Computed values

lithium samarium copper phosphide (LiSmCu2P2) [P-3m1], element: Li; r2SCAN meta-GGA (remark: 4f levels left out); average binding energy per Li atom: 1.34 eV; average voltage for complete lithium deintercalation: 1.34 V; volume expansion on Li insertion, relative to the empty host: 6.2 %; E_hull of the fully Li-depleted phase (that phase excluded from the hull): -5 meV per atom